[r2SCAN+rVV10] Im-3m W(111) on P63/mmc CuS(0001): work of separation = 4.02 J m-2, shortest interatomic distance across the interface = 2.27 angstrom, work function difference (film minus the substrate) = 0.57 eV
[r2SCAN+rVV10 with HSE06 band edges] cubic ZrO2(111)/triclinic In4Sn3O12(01-1) heterointerface: hole barrier from the film into the substrate = 0.36 eV, electron barrier from the substrate into the film = 2.57 eV
[r2SCAN+rVV10 with HSE06 band edges] TiO2(001) (brookite type) with a CuPd(110) overlayer: electron injection barrier = 0.86 eV
[r2SCAN+rVV10] L21 Co2MnAl(100)/tetragonal Ba2ZrO4(001) interface: shortest interatomic distance across the interface = 1.93 angstrom, interface dipole = 3.19 eV
[r2SCAN+rVV10 with HSE06 band edges] MoSi2N4/PtSSe van der Waals heterostructure (remark: this method failed a lab check: barrier for holes): hole barrier from the bottom layer into the top layer = 0.006 eV
[r2SCAN+rVV10] orthorhombic ZrTe5(010)/hexagonal Tc(10-10) interface: work of separation = 1.98 J m-2, shortest interatomic distance across the interface = 2.61 angstrom, work function difference (film minus the substrate) = 0.06 eV
[DFT-r2SCAN] a-Ga0.8In0.2O1.29N0.14 on 4H-SiC (remark: a learned potential made the glass): density of the dielectric = 5.459 g/cc, optical permittivity of the dielectric = 3.911
[r2SCAN+rVV10] TiSi2(010) (Cmcm)/tetragonal TiAlN2(001) [rock salt (100)] interface: work of separation = 2.63 J m-2, shortest interatomic distance across the interface = 2.63 angstrom, work function difference (film minus the substrate) = 3.63 eV